Calculated properties

We ran PBEsol ΔSCF on r2SCAN+rVV10 geometries on an F atom (in a molecule with no bond to the surface; bonded to Cl; F-Cl 1.60 Å) of intact adsorbed ClF3 on fluorinated monoclinic HfO2(-111), with 18.3 F per nm² (coverage 0.76 per nm²) (remark: not checked against measurements; the surface is metastable, as it has a lower form; partly dissociated, with a bond stretched by over 18%; a bond of the surface opens; less sure, as electrons probably drifted into a level that the hole pulls down) and found that its core-level F 1s binding-energy shift (relative to F bonded to Cl in gaseous ClF3, 1.61 Å from its heavy neighbour) is -0.37 eV.